Computed values

an unsupported (101) nanosheet comprising 6 cationic layers of t-ZrO$_2$ (P42/nmc) (indexed on a 3.6 × 3.6 × 5.2 Å cell, with 2 H2O taken up on each face, doped with 1 Al for Zr and 1 interstitial H per 45 Å² cell, dopants in the outermost cation layer) was studied in PBEsol on r2SCAN+rVV10 geometries (remark: not checked against measurements), where its solution energy (taking up corundum and H2O and giving off monoclinic ZrO2) equals -0.593 eV per Al.